Calculated properties

formula & space group & theory & E_f(V_O) at the surface [eV] \\
\hline
PbGa4O7 & Pmn21 & r2SCAN meta-GGA & 2.51 \\